{"compound": "monoclinic silicon(IV) oxide", "space_group": "P21/c", "system": "Ge_Si (site 3 of 4), 1 out of 16", "method": "r²SCAN", "substitution energy [eV]": 3.9}
{"compound": "monoclinic ScIrO4", "space_group": "P21/c", "system": "Pd_Ir, 1 out of 8", "method": "optB86b-vdW", "remark": "doubtful: it includes the strain energy of another functional's geometry", "substitution energy [eV]": 1.3}